Calculated properties

[r²SCAN] monoclinic La2CoGe2 in C2/m, Y_La (11-fold site), substituted fraction x = 1/12: a-axis lattice constant = 11.17 angstrom, cell parameter along the b axis = 4.191 angstrom, c = 11.09 angstrom, mean distance between the dopant and its 11 nearest neighbours = 3.189 angstrom, change in cell volume per atom = -1.232 %
[PBEsol] tetragonal Zr2PtGe2 in P4/mbm, (1 0 0) slab, film thickness 13.1 Å: E_vac − E_F = 3.6 eV